First-principles data

β-phase Si₃N₄ (0001) surface with areal densities of 6.0 NH₂/nm² and 6.0 NH/nm², band of the antisymmetric Si-N stretch of NH bonded to two Si (mixed with the bend of NH bonded to two Si; one mode per cell) at the reacting site before the step N-H* + MoF6 → N-MoF5* + HF, simulation cell of 1.5 nm²; r2SCAN+rVV10 (remark: not checked against measurements; less sure, as it couples to atoms that were held); IR band intensity per simulation cell (electric field along the surface normal) 3.5 km/mol
alpha-cristobalite SiO₂ (101) surface carrying 4.9 × 10¹⁴ single silanols/cm², band of the umbrella of CH3 bonded to C (6 modes per cell) at the reacting site after the step O-H* + Mo(NtBu)2(NMe2)2 → O-Mo(NtBu)2(NMe2)* + HNMe2, simulation cell of 1.6 nm²; DFT (PBEsol) (remark: not checked against measurements; the product may have lower forms); IR band intensity per simulation cell (electric field along the surface normal) 19 km/mol
Si(001)-2×1 with all other surface sites capped by H, band of the rock of SiH3 bonded to Ge (2 modes per cell) at the reacting site after the step SiH3CH3(g) → SiH3* + CH3* (at neighbouring atoms of two dimers in one row (bare Ge and bare Ge)), simulation cell of 2.4 nm²; DFT (PBEsol) (remark: not checked against measurements; the product may have lower forms); IR band intensity per simulation cell (electric field along the surface normal) 0.6 km/mol
clean monoclinic HfO₂(-111) surface, band of the rock of CH3 bonded to Si (the highest in wavenumber of 3 such; 3 modes per cell) at the reacting site after the step SiMe3(NMe2) → SiMe3* + NMe2*, simulation cell of 1.3 nm²; DFT (PBEsol) (remark: not checked against measurements; the product may have lower forms; rough, from few k-points); infrared band strength per cell, summed over the two in-plane axes 360 km/mol
hydroxylated (0001) surface of α-Al₂O₃ at a bridging OH coverage of 15.3 nm⁻², band of the skeletal bend at Al bonded to six O (mixed with the Hf-O stretch of O bonded to two Al and Hf; Al-O stretch of O bonded to two Al and Hf; one mode per cell) at the reacting site after the step O-H* + HfCl4 → O-HfCl3* + HCl, simulation cell of 1.4 nm²; rev-vdW-DF2 (remark: not checked against measurements; the product may have lower forms); IR band intensity per simulation cell (electric field along the surface normal) 110 km/mol